{"formula": "lone Cl₂ molecule on substrate-free graphene with a C6 ring vacancy whose 6 perimeter carbon sites are occupied by nitrogen", "case": "at its physisorption site", "xc": "r²SCAN+rVV10", "maximum atomic displacement Δr_max within the membrane [Å]": 0.04, "net magnetic moment [μ_B]": 0.00}